Calculated properties

| formula | space group | system | theory | remark | result |
|---|---|---|---|---|---|
| La2PdCu3Al4 | P-4m2, tetragonal | neutral Cu vacancy defect (v_Cu) (4-fold site), simulation box of 40 atoms | r²SCAN+SOC | - | density of states within about 0.4 eV of the Fermi level 0.581 states/eV per atom |
| MnGa4 | Im-3m, cubic | substitutional Pt impurity at the Mn site (Pt_Mn), sublattice concentration 1/8 | r2SCAN | doubtful | net spin moment of the cell 1.72 μB |
| (010)-oriented Na2UO3 surface | C2/m, monoclinic | 5.1 Å thick film | HSE06 | - | largest spin moment on one atom 1.113 μB |
| NbW5Mo2 | I4/mmm, tetragonal | neutral Nb on the Mo site (Nb_Mo), simulation box of 32 atoms | HSE06 | - | density of states within about 0.4 eV of the Fermi level 0.340 states/eV per atom |
| GeGaSbSe | P3m1, trigonal | - | r²SCAN+D3(BJ) | - | formation energy -0.27 eV per atom |
| CaAuAl2 | Cmcm | (001) surface, 3.5 Å film | HSE06 | doubtful: it includes the strain energy of another functional's geometry | surface energy 1.29 J/m² |
| HfZrTa2Se8 | C2/m | sheet, 1 layer | rVV10 | - | formation energy -0.88 eV per atom |
| ScAuO3 | Cmmm, orthorhombic | - | GW (G0W0@r²SCAN) | - | calculated widest gap near the Fermi level 2.367 eV; calculated gap between filled and empty levels 2.367 eV |